We ran HSE06 on Al3Mn3SiGe2 (Amm2, no. 38) and found that its V/N is 12.3 Å³ per atom. When C14H18Ag2Cl4N2 (C2/m, no. 12) is calculated with HSE06+D3(BJ) (remark: doubtful: it includes the strain energy of another functional's geometry), the E_form is -0.15 eV per atom. We ran r2SCAN+D3(BJ) on SiCl2F3At (Cmce) (at 0.5 GPa) and found that its unit-cell parameter a is 6.399 Å, its unit-cell edge length b is 8.371 Å, its length of lattice vector c is 23.29 Å, its crystal density is 3.897 g/cm³, its average nearest-neighbor distance is 1.994 Å and its average distance from the At site to its 3 nearest neighbors is 2.580 Å. When trisilver phosphate (Ag3PO4) (P-43n, no. 218) (+1.6% uniaxial strain along [001], other dimensions held) is calculated with WC (remark: doubtful: the gap is so narrow that the bands may be crossed or inverted), the theoretical Eg (direct) is 0.197 eV.